DFT results

TiIr2Ga (Fm-3m, no. 225)
functional: PET-OMat-S (machine-learned potential)
volume per atom: 14.7 Å³ per atom

V3PtB4 (Pmmm, no. 47), biaxially strained by +3% in the (001) plane
functional: PBEsol
volume per atom: 9.7 Å³ per atom

In2Ga3N5 (Cm)
functional: PET-OMat-S (machine-learned potential)
volume per atom: 13.4 Å³ per atom

MgTiF6 (magnesium hexafluorotitanate) (P-31c, no. 163)
functional: r2SCAN
volume per atom: 12.0 Å³ per atom